{"compound": "Ca₄P₂O", "space_group": "I4/mmm, #139", "method": "r2SCAN", "net spin moment [μB/atom]": 0.00}
{"compound": "TcLiO₄", "space_group": "I4̄, #82", "method": "r²SCAN+rVV10", "net spin moment [μB/atom]": 0.00}
{"compound": "Ti₂B₃", "space_group": "Cmcm, #63", "method": "r2SCAN", "net spin moment [μB/atom]": 0.00}
{"compound": "Hf2Co", "space_group": "Fd-3m", "method": "r2SCAN", "net spin moment [μB/atom]": 0.00}
{"compound": "N-melilite (Y₂Si₃O₃N₄)", "method": "r2SCAN", "net spin moment [μB/atom]": 0.00}
{"compound": "ZrTa2B6", "space_group": "P6/mmm", "method": "r2SCAN", "net spin moment [μB/atom]": 0.00}
{"compound": "YS2", "space_group": "P21/c", "method": "r²SCANh", "net spin moment [μB/atom]": 0.00}
{"compound": "CoY₂C", "space_group": "Cmcm, #63", "method": "r2SCAN", "remark": "the magnetic order is undecided", "net spin moment [μB/atom]": 0.00}
{"compound": "Sn₅Rh₃Th₂", "space_group": "Cmc2₁, #36", "method": "r2SCAN", "net spin moment [μB/atom]": 0.00}
{"compound": "SnPb₂SrTe₄", "space_group": "R3̄m, #166", "method": "r2SCAN", "net spin moment [μB/atom]": 0.00}
{"compound": "stannite SnBeCu₂Se₄", "method": "r2SCAN", "net spin moment [μB/atom]": 0.00}
{"compound": "Ti3GaN", "space_group": "Cmcm", "method": "r2SCAN", "net spin moment [μB/atom]": 0.00}
{"compound": "Ti₂N", "space_group": "P4/nmm, #129", "method": "r2SCAN", "net spin moment [μB/atom]": 0.00}
{"compound": "Ga₂Sm", "space_group": "P6/mmm, #191", "method": "r2SCAN", "remark": "4f moments left out", "net spin moment [μB/atom]": 0.00}
{"compound": "Ca2PdSi", "space_group": "Amm2", "method": "r2SCAN", "net spin moment [μB/atom]": 0.00}
{"compound": "Y5Mo2O12", "space_group": "C2/m", "method": "r2SCAN", "remark": "the magnetic order is undecided", "net spin moment [μB/atom]": 0.05}